We ran r2SCAN on BaZnTi₂O₆ (space group C2/c) and found that its electron occupation of the 5p subshell per barium atom is 5.9, its centroid of the occupied Ba 5p PDOS (E$_{VBM}$ = 0) is -10.25 eV, its electron occupation of the 3d subshell per zinc atom is 9.9, its centroid of the occupied Zn 3d PDOS (E$_{VBM}$ = 0) is -4.22 eV, its electron occupation of the 3d subshell per titanium atom is 2.0 and its centroid of the occupied Ti 3d PDOS (E$_{VBM}$ = 0) is -2.74 eV. When PtN$_{2}$S$_{2}$ (space group C2/m, No. 12) is calculated with r2SCAN+rVV10, the absolute value of the nuclear quadrupole coupling constant of sulfur is 10.9 MHz and the highest ν$_{NQR}$(S) is 5.43 MHz. When Tl$_{4}$PaU$_{3}$O$_{12}$ (space group Im$\bar{3}$m, No. 229) is calculated with r2SCAN+U shifted to the HSE06 gap, the energy at which direct absorption first reaches 10 per micrometre is 4.83 eV, the direct absorption coefficient at 589 nm is 0.00 per μm and the theoretical maximum power conversion efficiency of a 0.5 μm thick solar cell from direct absorption is 0.1 %. When NdRu₄Sb₁₂ (space group Im-3) is calculated with r2SCAN, the mean Nd Bader volume is 22.3 Å³, the mean Ru Bader volume is 19.4 Å³ and the mean Sb Bader volume is 25.5 Å³.